## calcium ferrite-type CaAl2O4 in Pnma
r²SCAN results
lattice thermal conductivity in its best direction at 300 K by the Boltzmann equation in r2SCAN: 22.21 W/(m K)

## rhombohedral C3 Cr2 Ti2 in R-3m, non-spin-polarized
r²SCAN results
density: 5.61 g/cm³
cohesive energy: 6.06 eV/atom
states at Fermi level: 0.692 per eV per atom

## triclinic B2 Fe1 O4 in P-1, temperature: 300
Boltzmann equation in PET-OMat, on a structure that the potential relaxed and DFT didn't results
remark: without scattering by spins
lattice thermal conductivity along b at 300 K by the Boltzmann equation in a learned potential: 9.51 W/(m K)
lattice thermal conductivity along c at 300 K by the Boltzmann equation in a learned potential: 14.57 W/(m K)

## orthorhombic Al1 Si1 Zr2 in Amm2, element: Zr
a learned potential, harmonic, on a structure that the potential relaxed and DFT didn't results
lowest optical phonon at Γ (negative if imaginary) by a learned potential: 155 cm⁻¹
highest phonon at Γ without the LO shift by a learned potential: 416 cm⁻¹
lowest phonon among the waves that double the cell (negative if imaginary) by a learned potential: 85 cm⁻¹
most imaginary phonon (negative, or 0 if there is none) by a learned potential: 0 cm⁻¹
top of the phonon spectrum by a learned potential: 417 cm⁻¹
mean phonon frequency by a learned potential: 240 cm⁻¹

## monoclinic Si2 Te1 in P2/c
optB86b-vdW results
formation energy: 0.07 eV/atom

## tetragonal O1 Sc2 (001) in I41/amd
r²SCAN results
work function: 3.08 eV

## tetragonal Ga4 Sb2 Se1 Si1 in I-42m
AMSET without the carriers' screening of phonons (r2SCAN's bands fitted to HSE06's, with spin-orbit coupling) results
mobility of holes at 600 K by AMSET: 131 cm²/(V s)
peak power factor with holes at 600 K by AMSET: 32.3 μW/(cm K²)
Seebeck coefficient with 10¹⁹ holes per cm³ at 600 K by AMSET: 324 μV/K
peak figure of merit with holes at 600 K for an assumed lattice: 0.92
mobility of holes at 600 K by AMSET along the second-best axis: 142 cm²/(V s)
rate at which polar phonons scatter holes in the pure crystal at 600 K: 29.2 per ps

## pyrophanite (MnTiO3) in R-3
Boltzmann equation in r2SCAN+U results
remark: without scattering by spins
ratio of the best direction's lattice thermal conductivity to the worst's at 300 K by the Boltzmann equation in r2SCAN+U: 1.17
lattice thermal conductivity in its worst direction at 300 K by the Boltzmann equation in r2SCAN+U: 7.48 W/(m K)
mean lattice thermal conductivity at 300 K by the Boltzmann equation in r2SCAN+U: 8.34 W/(m K)

## orthorhombic In6 La1 Ni3 (001) in Pmmn, non-spin-polarized
r²SCAN results
surface energy: 1.02 J/m2

## Ag2BeSnSe4 in I-4
r2SCAN+rVV10 results
shear modulus: 16 GPa
Young's modulus: 43 GPa

## monoclinic Se1 Si1 Te1 in P21/c
r2SCAN+D4 results
lattice thermal conductivity along a at 300 K by the Boltzmann equation in r2SCAN: 0.67 W/(m K)
lattice thermal conductivity along b at 300 K by the Boltzmann equation in r2SCAN: 1.36 W/(m K)
lattice thermal conductivity along c at 300 K by the Boltzmann equation in r2SCAN: 2.20 W/(m K)
share of the heat-carrying phonons' scattering that is by four-phonon collisions at 300 K by the Boltzmann equation in r2SCAN: 14.5 %
free path beyond which half of the heat is carried at 300 K by the Boltzmann equation in r2SCAN: 16.3 nm
mean lattice thermal conductivity with one isotope of each element at 300 K by the Boltzmann equation in r2SCAN: 1.40 W/(m K)

## monoclinic B1 Se3 Tl1 in Cc
strained cells' stresses (r2SCAN+rVV10) results
longitudinal modulus, as AMSET was given it: 45 GPa